Simulation summary

clean Ir(111), Ge atom (in Cl3Ge; bonded to 3 Cl, and to Ir of the surface) of reacted GeCl4 (split into Cl3Ge (on Ir) and Cl (on Ir)), coverage = 0.98/nm2
functional: PBEsol ΔSCF on r2SCAN+rVV10 geometries
remark: not checked against measurements; a 3p hole stands in for the 3d one; other products may be lower
Ge 3d5/2 BE shift from Ge with 4 bonded Cl neighbors in GeCl4 vapor (WF of the adsorbate-free surface added): -3.18 eV

clean (010) face of orthorhombic NiSi (Pnma, shortest axis b), Ge atom (in GeH3; bonded to 3 H, and to Si and 2 Ni of the surface) of reacted GeH4 (split into GeH3 (on Ni and Si) and H (on Si)), coverage = 0.89/nm2
functional: r2SCAN ΔSCF on r2SCAN+rVV10 geometries
remark: not checked against measurements; the thin slab distorts; the surface is metastable, as it has a lower form; a 3p hole stands in for the 3d one; other products may be lower
Ge 3d5/2 BE shift from Ge with 4 bonded H neighbors in GeH4 vapor (WF of the adsorbate-free surface added): -2.35 eV
initial-state Ge 3d5/2 CLS vs Ge bonded to 4 H in GeH4(g), after adding Φ of the adsorbate-free surface: 1.18 eV
Ge 3d5/2 binding-energy shift due to final-state effects, relative to germanium bonded to 4 hydrogen atoms in gaseous GeH4, after adding the work function of the surface without adsorbates: -3.53 eV

β-Si3N4 (0001) with surface densities of 6.0 nm⁻² for NH2 and 6.0 nm⁻² for NH, Ge atom (bonded to 4 Cl, and to N of the surface) of intact adsorbed GeCl4, coverage = 0.67/nm2
functional: r2SCAN ΔSCF on r2SCAN+rVV10 geometries
remark: not checked against measurements; a 3p hole stands in for the 3d one; a bond of the surface opens
Ge 3d5/2 CLS relative to Ge coordinated to 4 Cl in an isolated GeCl4 molecule: -4.01 eV
initial-state component of the Ge 3d5/2 binding energy shift with respect to Ge coordinated by 4 Cl atoms in gaseous GeCl4: -2.80 eV
final-state contribution to the Ge 3d5/2 core-level shift relative to Ge bonded to 4 Cl in gas-phase GeCl4: -1.21 eV

bare Cu(111), Ge atom (in Ge2H5; bonded to 2 H and Ge, and to 3 Cu of the surface) of reacted Ge2H6 (split into Ge2H5 (on Cu) and H (on Cu)), coverage 1.14 per nm²
functional: r2SCAN ΔSCF on r2SCAN+rVV10 geometries
remark: not checked against measurements; a 3p hole stands in for the 3d one; other products may be lower
Ge 3d5/2 XPS chemical shift vs. Ge bonded to 3 H and Ge in Ge2H6 vapor with the adsorbate-free substrate's work function added: -2.19 eV
initial-state term of ΔEB(Ge 3d5/2) relative to Ge bonded to 3 H and Ge in gaseous Ge2H6 (adsorbate-free work function φ added to the surface EB): 0.83 eV
final-state term of the Ge 3d5/2 CLS (ref. Ge bound to 3 H and Ge in Ge2H6 gas, adsorbate-free surface WF added): -3.02 eV